wurtzite AlN (space group P63mc), Li on Al's site next to Sc on Al's site, charge -1, spin 1/2, about Cs symmetry, nucleus: N with 4 Al at 1.89 to 1.91 Å, 2.89 Å from the atom with the most spin, mean of 2 alike; HSE06; isotropic ¹⁴N hyperfine coupling a 3.68 MHz; axial ¹⁴N hyperfine coupling b (A∥ = a + 2b) 2.35 MHz; quadrupole coupling eQVzz/h of ¹⁴N -0.14 MHz; field-gradient asymmetry η 0.89; net spin on the atom (in its Voronoi cell) 0.040 electrons; net s spin on the atom (in its PAW sphere) 0.002 electrons
BN (space group F-43m), C on B's site next to interstitial H, charge +1, spin 1/2, about C3v symmetry, nucleus: N with 1 H at 1.04 Å and 3 B at 1.53 Å, 2.31 Å from the atom with the most spin; DD-PBE0 on HSE06 geometries; isotropic ¹⁴N hyperfine coupling a 35.4 MHz; axial ¹⁴N hyperfine coupling b (A∥ = a + 2b) 14.0 MHz; quadrupole coupling eQVzz/h of ¹⁴N 0.76 MHz; net spin on the atom (in its Voronoi cell) 0.195 electrons
beta-silicon nitride, complex formed by a Mg substitutional on Si and antisite Si on the N sublattice, charge -2, spin 1/2, on the N site with 3 Si at a mean 1.74 Å, about Cs symmetry, nucleus: N with 2 Si at 1.64 to 1.65 Å and 1 Mg at 1.89 Å, 3.68 Å from the atom with the most spin; DD-PBE0 on HSE06 geometries; isotropic ¹⁴N hyperfine coupling a 4.76 MHz; axial ¹⁴N hyperfine coupling b (A∥ = a + 2b) 0.70 MHz; quadrupole coupling eQVzz/h of ¹⁴N 1.69 MHz; net spin on the atom (in its Voronoi cell) 0.016 electrons